Formula & Space group & System & Theory & Remark & Result \\
\hline
monoclinic HfO₂ & #14 & molybdenum in an interstitial position, q = -3, S = 1/2, approximately C1 symmetry & DFT-HSE06 & this charge is never the stable one & net unpaired spin on all hafnium atoms combined 0.22 electrons; net unpaired spin on all molybdenum atoms combined 0.48 electrons; net unpaired spin on all oxygen atoms combined 0.29 electrons \\
clean Ru(0001) surface versus an a-SiO₂ surface with 4.1 OH groups per nm² & - & initial uptake of (1,3-cyclohexadiene)(p-cymene)ruthenium after the inhibitor aniline (100 Pa; a layer with a one-molecule gap in each cell wherever it stays), precursor partial pressure 10 Pa & transition-state theory on rev-vdW-DF2//r2SCAN+rVV10 (no better than guessing on published processes) & this method missed its lab check on sticking probabilities; first steps on ideal surfaces, not a film's selectivity; one patch of a glass that a learned potential made; the limits are for a further step that takes 1 s or no time; the slab has a lower form; this approach missed its lab check on selectivity; uptake on Ru(0001) may be too high; uptake on SiO2 may be too low & lower bound on the uptake rate on Ru(0001) relative to that on SiO₂ at 150 °C, as log10 3.1; lower bound on the uptake rate on Ru(0001) relative to that on SiO₂ at 250 °C, as log10 3.9; lower bound on the uptake rate on Ru(0001) relative to that on SiO₂ at 350 °C, as log10 4.4; upper bound of log_10(r_Ru(0001)/r_SiO₂), r = uptake rate, at 150 °C 9.8; upper bound of log_10(r_Ru(0001)/r_SiO₂), r = uptake rate, at 250 °C 11.8; upper bound of log_10(r_Ru(0001)/r_SiO₂), r = uptake rate, at 350 °C 12.4 \\
Sc substituting for Ti at the 180° domain wall on (100) in tetragonal PbTiO₃ & - & pseudomorphic to SrTiO₃, q = -1, defect coordinates (0.5, 0.5, 0.5) referred to the non-polar parent structure, defect coverage of one per 65 Å² of wall & r2SCAN+rVV10 & not checked against measurements; uncorrected for its images' field, which can attract the wall & binding energy between defect and domain wall, E_b > 0 for attraction 0.106 eV; abs(E_domain 1 − E_domain 2) of the defect 0.000 eV \\
indium zinc oxide (amorphous, 1 In per 1 Zn) & - & Zn atom (bonded to 5 O; to 4 O without the defect; 2.14 Å from the defect) at interstitial H (charge -1; as a hydroxyl; nearest metals Zn at 2.2 Å, Zn at 2.4 Å, In at 2.6 Å, In at 2.6 Å and In at 2.7 Å) & DFT-r2SCAN & not checked against measurements; a learned potential made the glass; metals trap two of the electrons, and in HSE06 such forms are almost never as stable as charge +1; includes a lasting rearrangement of the glass; without the cell's charged background, about 0.2 eV higher per unit of positive charge; with the core hole its sign may differ & initial-state zinc 1s core-electron binding energy minus its mean value in the film without defects -0.25 eV; initial-state Zn 1s core-level shift (CLS) from the same atom's binding energy in the pristine structure -0.23 eV \\
the product complex of the gas-phase ligand exchange Ti(N(CH3)2)4 + AlCl3 → Ti(N(CH3)2)3Cl + Al(N(CH3)2)Cl2 & - & singlet & PW6B95-D3(BJ)//ωB97X-D3(BJ) & not checked against measurements & enthalpy at 298 K with respect to the infinitely separated reactants -196.9 kJ/mol \\
monoclinic HfO₂(001) film on an amorphous SiO₂ substrate & - & O atom (bonded to 3 Hf at 2.04 to 2.14 Å; 1.8 Å into the monoclinic HfO2 from the interface) in a stack & r2SCAN ΔSCF on HSE06 geometries & atoms' shifts narrowly missed their lab check; one small model of the interface & O 1s core-level shift relative to the mean binding energy inside the monoclinic HfO₂ -0.09 eV \\
cobalt silicide (CoSi) & #198 & ruthenium dopant on a cobalt site & RPBE & not checked against measurements & relative formation energy of Ru (most stable site = 0) under extreme Co-rich conditions, at which a native defect forms at no energy cost 0.00 eV; relative formation energy of Ru (most stable site = 0) under extreme Si-rich conditions, at which a native defect forms at no energy cost 0.00 eV; relative formation energy of Ru (most stable site = 0) at chemical potentials midway between the two limits 0.00 eV \\
c-BN & - & iron dopant on a boron site, most favourable atomic arrangement for each defect charge & DFT-HSE06 & not checked against measurements & ε(+1/0) − E_VBM at ΔV/V = -1.5% (hydrostatic) 1.622 eV; ε(+1/0) − E_VBM at ΔV/V = +1.5% (hydrostatic) 1.419 eV; (+1/0) charge transition level above the VBM at -2% biaxial strain in the (001) plane 1.615 eV; (+1/0) charge transition level above the VBM at +2% biaxial strain in the (001) plane 1.118 eV; ε(+1/0) − E_VBM under [110] uniaxial stress at -1% strain 1.517 eV; ε(+1/0) − E_VBM under [110] uniaxial stress at +1% strain 1.417 eV \\